First-principles data

## DyCu4Ga8 (space group I4/mmm)
DFT (r2SCAN) results
D_calc: 8.19 g/cm3
decomposition energy ΔE_d (compound minus competing phases): 55 meV per atom
D(E_F): 0.28 per eV per atom

## triclinic ReSb7Te16F48 (space group P1)
r2SCAN+rVV10 results
D_calc: 4.99 g/cm3
decomposition energy ΔE_d (compound minus competing phases): 59 meV per atom
cohesive energy: 3.52 eV per atom